{"compound": "Rh(acac)(CO)2(ads) → Rh(CH3C(O)CHC(CH2)O)(CO)2(ads) + H(ads) on Rh(111) at a preadsorbed CO coverage of 7.6 nm⁻²", "system": "1.57 nm² cell, acac: acetylacetonate", "method": "harmonic transition-state theory on rev-vdW-DF2", "remark": "this method missed its lab check on clean surfaces' barriers; the barrier may be far too high, as the path may not begin at the reactant's lowest pose; may be too fast, as any rise to the separated fragments isn't counted", "lg(k_fwd/s⁻¹) at 200 °C": 2.3, "lg(k_fwd/s⁻¹) at 300 °C": 3.8, "lg(k_fwd/s⁻¹) at 400 °C": 4.9, "log10 γ (reaction probability per gas-phase collision with the surface, no blocking by the layer, 300 °C)": 0.0}
{"compound": "Ru(acac)2(CO)2* → Ru(CH3C(O)CHC(CH2)O)(acac)(CO)2* + H* on Ru(10-15)/NH (5.9 NH per nm²)", "system": "1.69 nm² cell, acac: acetylacetonate", "method": "harmonic transition-state theory on rev-vdW-DF2", "remark": "this method missed its lab check on clean surfaces' barriers; the search may have missed a lower arrangement of the layer; may be too fast, as any rise to the separated fragments isn't counted", "lg(k_fwd/s⁻¹) at 200 °C": 6.1, "lg(k_fwd/s⁻¹) at 300 °C": 7.2, "lg(k_fwd/s⁻¹) at 400 °C": 8.1, "log10 γ (reaction probability per gas-phase collision with the surface, no blocking by the layer, 300 °C)": 0.0}